Computed values

## gaseous HfF4(SMe2), name: (dimethyl sulfide)tetrafluorohafnium
ωB97M-V without VV10//ωB97X-D3(BJ) results
remark: not checked against measurements
mean static electronic polarizability: 12.2 Å³

## gas-phase ion-pair formation e⁻ + Zn(allyl)Cl → ZnCl⁻ + allyl⁺ + e⁻
ωB97M-V//ωB97X-D3(BJ) results
remark: not checked against measurements
thermochemical threshold energy at 0 K: 8.34 eV

## α-quartz silicon dioxide in P3221, No. 154, nearest-neighbor Mg_Si–C_Si pair, charge -1, spin 1/2, about C1 symmetry, nucleus: Si with 4 O at 1.60 to 1.66 Å, 1.66 Å from the atom with the most spin
HSE06 results
remark: the isotropic part lacks core polarization
isotropic ²⁹Si hyperfine coupling a: 38.4 MHz
axial ²⁹Si hyperfine coupling b (A∥ = a + 2b): -0.78 MHz

## atomic O on O-precovered Rh(111) (10.2 O/nm²), 1.57 nm² surface supercell
optB88-vdW//rev-vdW-DF2 results
remark: the same calculation in rev-vdW-DF2 missed its lab check on clean surfaces
formation energy (against H2O(g) and H2(g)): 1.11 eV

## MoCl⁻ formation by gas-phase elimination of atomic I from MoClI⁻
ωB97M-V//ωB97X-D3(BJ) results
remark: not checked against measurements; a ground state's spin is unsure
dissociation energy at 0 K: 4.08 eV

## wurtzite Al0.83Sc0.17N doped with O (12.5% of anion sites), charge-compensated by cation vacancies (4.17% of cation sites), fully relaxed Al38Sc8N42O6 supercell, one special quasi-random structure
r2SCAN+rVV10 results
volume per cation site: 21.82 Å³
c/a ratio: 1.559
mean internal parameter u: 0.3906

## gaseous BMe, name: methylboron
binary-encounter-Bethe (BEB) theory on Hartree-Fock orbitals with an ωB97M-V threshold results
remark: not checked against measurements
total electron-impact ionization cross section at 10 eV: 0.242 Å²
total electron-impact ionization cross section at 12 eV: 0.662 Å²
total electron-impact ionization cross section at 15 eV: 1.18 Å²
total electron-impact ionization cross section at 20 eV: 2.32 Å²
total electron-impact ionization cross section at 30 eV: 3.92 Å²
total electron-impact ionization cross section at 50 eV: 5.10 Å²

## gallium(III) arsenide (GaAs) in F-43m, No. 216, interstitial Na at the intrinsic stacking fault on (111), charge state +1
HSE06 on r2SCAN geometries (VASP) results
remark: not checked against measurements; uncertain by about 0.005 eV from the potential step across the fault
segregation energy (on the lowest site in the fault, negative if bound, from the side of the polar fault on which the guest's energy is lower): -0.449 eV